DFT results

rev-vdW-DF2 run on SiClCH₃* dissociation to CH₃* and SiCl* on the silicon-terminated (021) surface of C49-phase TiSi₂ (a < c < b setting) (remark: not checked against measurements) finished: reaction energy for separately adsorbed reactants and products = -0.44 eV
r2SCAN+rVV10//rev-vdW-DF2 run on reaction Ru(EtCp)(dmpd)* + O* → Ru(cyclo[C(CHCH3)CHCHCHCH])(dmpd)* + OH* on Ru(0001), dmpd: 2,4-dimethylpentadienyl (remark: this method puts whole depositions too far uphill; an adsorbed state has a lower form, perhaps behind a barrier) finished: reaction energy for separately adsorbed reactants and products = -2.21 eV
RPBE//rev-vdW-DF2 run on MoNI₂_ads + H_ads → MoNI_ads + HI_ads on Mo₂N(001) (β phase, Mo/N-terminated) (remark: this method puts whole depositions too far uphill) finished: reaction energy for separately adsorbed reactants and products = 1.40 eV
r2SCAN+rVV10 run on methylated amorphous SiO2 (a model of SiOCH), with 2.8 Si-CH3 and 1.4 OH per nm², reaction O-H* + HfCpCl3 → O-Hf(C5H5)Cl2* + HCl (HfCpCl3 = trichloro(cyclopentadienyl)hafnium), 1.45 nm² cell (remark: not checked against measurements; one patch of a glass that a learned potential made; the slab may have a lower form) finished: reaction energy to the adsorbed products, relative to the separated reactants = -0.58 eV, ΔEr for non-interacting reactants going to non-interacting products = -0.25 eV, by-product desorption energy = 0.33 eV
r2SCAN+rVV10 run on a-Al₂O₃ (7.2 OH/nm²), reaction [C6H4N3]* + MoO2Cl2 → Cl* + [C6H4N3]MoO2Cl at a full inhibitor layer of benzotriazole (bound by benzotriazole + OH* → C6H4N3* + H2O; 3.6 per nm²), less one molecule per cell,, cell footprint 1.11 nm² (remark: not checked against measurements; one patch of a glass that a learned potential made; the slab has a lower form) finished: reaction energy to the adsorbed products, relative to the separated reactants = -0.15 eV, ΔEr for non-interacting reactants going to non-interacting products = 0.83 eV
RPBE//rev-vdW-DF2 run on the reaction SiH2N(CH3)2* → N(CH3)2* + SiH2* on Si-terminated IrSi(011) (axes b < a < c) (remark: not checked against measurements) finished: reaction energy for separately adsorbed reactants and products = 0.22 eV
optB88-vdW//r2SCAN+rVV10 run on β-Si₃N₄(0001) with 6.0 OH/nm² and 6.0 NH/nm², reaction [C4H12NSi]* + Ru(tmm)(CO)3 → [C4H12NSi]Ru(tmm)(CO)2* + CO (Ru(tmm)(CO)3 = tricarbonyl(trimethylenemethane)ruthenium) at a full inhibitor layer of bis(dimethylamino)dimethylsilane (bound by SiMe2(NMe2)2 + H* → SiC4H12N* + C2H7N; 2.0 per nm²), cell footprint 1.50 nm² (remark: not checked against measurements; the slab has a lower form) finished: reaction energy to the adsorbed products, relative to the separated reactants = 0.59 eV, ΔEr for non-interacting reactants going to non-interacting products = 0.76 eV
optB88-vdW//rev-vdW-DF2 run on CH₃C(CH₂)NC(CH₃)NC(CH₂)CH₂* → CH₃C(CH)NC(CH₃)NC(CH₂)CH₂* + H* on Cu(111) (remark: not checked against measurements) finished: reaction energy for separately adsorbed reactants and products = 0.48 eV
r2SCAN+rVV10//rev-vdW-DF2 run on Ta–ligand bond scission (Ta((CH₃)₃CNH₂)(NH₂)* → Ta(NH₂)* + (CH₃)₃CNH₂*) on the N termination of ε-TaN(101̄1) (remark: this method puts whole depositions too far uphill) finished: reaction energy for separately adsorbed reactants and products = -0.25 eV
RPBE//rev-vdW-DF2 run on reaction SiH3SiHSiH3* → SiH3SiH* + SiH3* on Mo/Si-terminated tetragonal MoSi2(110) (remark: not checked against measurements; an adsorbate has partly split) finished: reaction energy for separately adsorbed reactants and products = 0.05 eV
RPBE//r2SCAN+rVV10 run on Mo(110) with a (2×1) overlayer of 0.5 ML O in threefold hollow sites, reaction Mo(CO)6 → Mo(CO)5* + CO*, cell footprint 1.12 nm² (remark: not checked against measurements) finished: reaction energy to the adsorbed products, relative to the separated reactants = 1.53 eV
rev-vdW-DF2 run on reaction AlCpI2* → AlCpI* + I* on Al-terminated Al3Ti(110) (remark: this method puts whole depositions too far uphill) finished: reaction energy for separately adsorbed reactants and products = 0.05 eV